- amorphous SiO2 with 4.1 OH per nm², surface O atom (bonded to Si, and to Si of the adsorbate; 0.3 Å below the adsorbate-free surface's top heavy atom; one of 2 alike) beside the adsorbed product of the step O-H* + O-SiH2I* → (O)2SiH2* + HI (earlier: SiH2I2 binds at O-H and loses I as HI), coverage 0.69 per nm²: r²SCAN ΔSCF on r²SCAN+rVV10 geometries (remark: its lab check passed, but had no case like this; one small patch, and a learned potential made the glass; the surface is metastable, as it has a lower form; the product may have lower forms) O 1s binding energy (referenced to the vacuum level of the adsorbate-free surface, calibrated to one measured line) 538.36 eV, O 1s binding energy shift relative to the substrate peak 0.15 eV, initial-state component of the O 1s binding energy shift with respect to the substrate line -0.05 eV, final-state (screening) contribution to the O 1s binding energy shift from the substrate line 0.20 eV
- amorphous phase of InGaZnO4 (3 K/ps quench), O atom (bonded to 1 In, 1 Ga and 1 Zn; 2.12 Å from the defect) at an O vacancy (charge +2; the missing O was bonded to 1 Ga and 2 Zn; nearest metals Ga at 2.0 Å, Zn at 2.1 Å, Zn at 2.7 Å, Ga at 3.1 Å and Ga at 3.1 Å): LAK on r²SCAN geometries (remark: such values missed their lab check; a learned potential made the glass; the structure isn't a minimum in HSE06; includes a lasting rearrangement of the glass) nuclear quadrupole coupling constant C_Q of ¹⁷O 4.50 MHz